Calculated properties

compound, symmetry, system, theory, remark, result
cubic CoSi2, Fm-3m, interstitial chromium atom, r2SCAN, not checked against measurements, "defect formation energy relative to the lowest-energy Cr site at the Co-rich limit where a native defect becomes spontaneous 0.00 eV; defect formation energy relative to the lowest-energy Cr site at the Si-rich limit where a native defect becomes spontaneous 0.00 eV; formation energy relative to the most stable Cr site, at the midpoint of the chemical potential range 0.00 eV"
TiSi2, Fddd, "Cr on Si's site, with a the shortest axis and c the longest", PBEsol, not checked against measurements; it's magnetic in only some functionals, "defect formation energy relative to the lowest-energy Cr site at the Ti-rich limit where a native defect becomes spontaneous 0.13 eV; defect formation energy relative to the lowest-energy Cr site at the Si-rich limit where a native defect becomes spontaneous 5.43 eV; formation energy relative to the most stable Cr site, at the midpoint of the chemical potential range 2.78 eV"